Crystal & Case & Theory & Remark & Reaction energy with each species adsorbed separately [eV] \\
\hline
the reaction RuH(PF2)2(PF3)* → RuH(PF2)2* + PF3* on Ru(0001) & - & rev-vdW-DF2 & this method puts whole depositions too far uphill & 0.08 \\
surface reaction CH₃OH_ads → CH₃O_ads + H_ads on Mo(110) with 6.2 × 10¹⁴ cm⁻² of preadsorbed Br & 1.12 nm² cell & rev-vdW-DF2 & not checked against measurements & -1.34 \\